Computed values

ScTiAg4 [P4/mmm], (110) surface plane, 9.7 Å thick layer by HSE06 => density of states within about 0.2 eV of the Fermi level 0.365 states/eV per atom, spin polarisation near the Fermi level -36.98 %, largest spin moment on one atom 1.585 μB
Cu8Sn [I4/mmm], (001) surface, 3.7 Å film by WC (remark: doubtful: it includes the strain energy of another functional's geometry) => surface energy 1.81 J/m2
RuIr5 [Cmmm], (100) surface plane, 5.7 Å thick layer by PBEsol => computed band gap 0.00 eV
NaLi4NBr2 [R-3m] by HSE06 => computed smallest direct gap 2.534 eV, hole mass (harmonic mean over directions) 1.069 m_e
CaLaZnIn [F-43m], (110) surface plane, 8.0 Å thick layer by r2SCAN => mean distance to the nearest neighbour 3.202 Å, distance between the film's outermost nuclei 5.587 Å, shortest distance between two atoms 3.075 Å
ZnBi2F12, neutral Bi vacancy in a sheet, 30-atom cell, from the pure elements by LDA (remark: doubtful: it includes the strain energy of another functional's geometry) => formation energy 12.99 eV
MnFe2F8 [I-42m], (101) surface, 13.0 Å film by PBEsol (remark: not the ground state) => surface energy 0.29 J/m2
TaIrCoAl [R3m] by HSE12 => computed widest gap near the Fermi level 1.342 eV, computed gap between filled and empty levels 1.342 eV, largest spin moment on one atom 1.884 μB
LaAuSb [P63/mmc], Cd-on-Sb substitution, 1 in every 12 substituted by BLYP (remark: doubtful: it includes the strain energy of another functional's geometry) => substitution energy 1.19 eV
Rh4InSn6 [I-42m], (001) surface plane, 9.7 Å thick layer by PBEsol => surface energy 1.04 J/m2
RbCO2 [Pbam], neutral C vacancy, 32-atom cell by HSE06 => computed widest gap near the Fermi level 3.709 eV, computed gap between filled and empty levels 3.709 eV
SrCaNiZn [R3m], neutral Zn-on-Ni antisite, 28 atoms/cell by r2SCAN => mean outward shift of the defect site's first shell of neighbours 0.080 Å, largest shift of a host atom 0.093 Å